clean monoclinic HfO2(001) slab, surface Hf atom (bonded to 6 O; 0.8 Å below the adsorbate-free surface's top heavy atom) beside intact adsorbed iPrOH, 0.95 nm⁻² coverage
functional: HSE06 ΔSCF on r²SCAN+rVV10 geometries
remark: its lab check passed, but had no case like this; the surface is metastable, as it has a lower form; at best metastable, as a reacted form is lower; a bond of the surface opens; less sure for a transition metal in a compound
Hf 4f7/2 core-level shift with respect to the substrate line: -0.19 eV

clean TiN(100) surface, Hf atom (bonded to 4 N, and to N of the surface) of intact adsorbed Hf(NEtMe)4, 0.56 nm⁻² coverage
functional: PBEsol ΔSCF on r²SCAN+rVV10 geometries
remark: not checked against measurements; less sure for a transition metal in a compound
core-level Hf 4f7/2 binding-energy shift (relative to Hf bonded to 4 N in gaseous Hf(NEtMe)4, after adding the adsorbate-free surface's work function): -1.13 eV

amorphous Si3N4 (F: 4.3 nm⁻², NH: 4.3 nm⁻²), Hf atom (bonded to 4 N, and to N of the surface) of intact adsorbed Hf(NMe2)4, 0.86 nm⁻² coverage
functional: r²SCAN ΔSCF on r²SCAN+rVV10 geometries
remark: not checked against measurements; one small patch, and a learned potential made the glass; the surface is metastable, as it has a lower form; less sure for a transition metal in a compound
Hf 4f7/2 core-level binding energy shift relative to hafnium bonded to 4 nitrogen atoms in gas-phase tetrakis(dimethylamido)hafnium: 0.53 eV
initial-state part of the Hf 4f7/2 binding-energy shift relative to Hf bonded to 4 N in gaseous Hf(NMe2)4: 1.40 eV
Hf 4f7/2 final-state shift ΔE_fs, referenced to Hf bonded to 4 N in the free Hf(NMe2)4 molecule: -0.87 eV

clean diamond(100)-(2×1) surface with symmetric dimers, Hf atom (in C8H23HfN4; bonded to 4 N, and to C of the surface) of reacted Hf(NMe2)4 (split into C8H23HfN4 (on C) and H (on C)), 0.99 nm⁻² coverage
functional: PBEsol ΔSCF on r²SCAN+rVV10 geometries
remark: not checked against measurements; other products may be lower; less sure for a transition metal in a compound
Hf 4f7/2 core-level binding energy shift relative to hafnium bonded to 4 nitrogen atoms in gas-phase tetrakis(dimethylamido)hafnium: 0.44 eV

adsorbate-free Al (111) facet, Hf atom (bonded to 4 N, and to 2 Al of the surface) of intact adsorbed Hf(NEtMe)4, 0.69 nm⁻² coverage
functional: PBEsol ΔSCF on r²SCAN+rVV10 geometries
remark: not checked against measurements; less sure for a transition metal in a compound
core-level Hf 4f7/2 binding-energy shift (relative to Hf bonded to 4 N in gaseous Hf(NEtMe)4, after adding the adsorbate-free surface's work function): -0.09 eV

amorphous Al2O3 with 7.2 OH per nm², Hf atom (in a molecule with no bond to the surface; bonded to 12 C) of intact adsorbed HfCp2Me2, coverage 0.90 per nm²
functional: r²SCAN ΔSCF on r²SCAN+rVV10 geometries
remark: not checked against measurements; one small patch, and a learned potential made the glass; the surface is metastable, as it has a lower form; less sure for a transition metal in a compound
core-level Hf 4f7/2 binding-energy shift (relative to Hf bonded to 12 C in gaseous HfCp2Me2): -0.64 eV
initial-state part of the Hf 4f7/2 shift (relative to Hf bonded to 12 C in gaseous HfCp2Me2): 0.06 eV
final-state (screening) part of the Hf 4f7/2 shift (relative to Hf bonded to 12 C in gaseous HfCp2Me2): -0.70 eV